{"compound": "Al₂Si₂O₇", "space_group": "C2/c, #15", "method": "r2SCAN", "pressure derivative of the band gap [meV/GPa]": 58.7, "calculated ∂E_g/∂(ln V) [eV]": -8.11, "calculated a_V (lowest direct gap) [eV]": -8.11, "bulk modulus of elasticity [GPa]": 138}
{"compound": "Rb3Ti2Cl9", "space_group": "Cmc21", "method": "r2SCAN+U+rVV10", "pressure derivative of the band gap [meV/GPa]": -62.1, "calculated ∂E_g/∂(ln V) [eV]": 1.12, "calculated a_V (lowest direct gap) [eV]": 1.12, "d ln M/d ln V": 0.05, "bulk modulus of elasticity [GPa]": 18.0}